Simulation summary

Task: estimate the DFT-PBEsol result for Mn4WNb5(110) surface (P4/mmm) (6.5 Å film).
Answer: surface energy 2.88 J/m2

Task: estimate the DFT-HSE06 result for orthorhombic NbSrO3(001) surface (8.5 Å film) (remark: doubtful: it includes the strain energy of another functional's geometry).
Answer: surface energy 1.31 J/m2

Task: estimate the DFT (LDA) result for the (100) surface of SnSe3 (P21/m) (11.2 Å film) (remark: doubtful: it includes the strain energy of another functional's geometry).
Answer: surface energy 0.27 J/m2

Task: estimate the DFT-PBEsol result for GaAuCr4C2(11-20) surface (P-6m2) (4.3 Å film).
Answer: surface energy 2.58 J/m2

Q: What does DFT-HSE06 give for Y6As5Bi(010) surface (C2/m) (12.4 Å film) (remark: doubtful: it includes the strain energy of another functional's geometry)?
A: The surface energy is 1.47 J/m2.

Task: estimate the DFT-HSE06 result for the (110) surface of Sc3HfCu2 (P4/mmm) (4.5 Å film) (remark: doubtful: it includes the strain energy of another functional's geometry).
Answer: surface energy 1.27 J/m2

Q: What does SevenNet-l3i5 (machine-learned potential) give for a (0001)-oriented surface of yttrium trifluoride (YF3) (P-3c1) (3.5 Å film)?
A: The surface energy is 0.44 J/m2.

Q: What does DFT-HSE06 give for CrMgRbBr6(11-20) surface (P312) (13.3 Å film)?
A: The surface energy is 0.18 J/m2.

Q: What does WC give for AlAg2Co3(100) surface (C2/m) (8.1 Å film) (remark: doubtful: it includes the strain energy of another functional's geometry)?
A: The surface energy is 2.04 J/m2.

Task: estimate the HSEsol result for Cu2Ag(0001) surface (P3112) (13.0 Å film) (remark: doubtful: it includes the strain energy of another functional's geometry).
Answer: surface energy 1.23 J/m2

Task: estimate the DFT-r2SCAN result for NbTiHf2N4(11-20) surface (R3m) (7.8 Å film).
Answer: surface energy 2.63 J/m2

Task: estimate the DFT-HSE06 result for RhIr2(110) surface (P4/mmm) (7.6 Å film) (remark: doubtful: it includes the strain energy of another functional's geometry).
Answer: surface energy 3.29 J/m2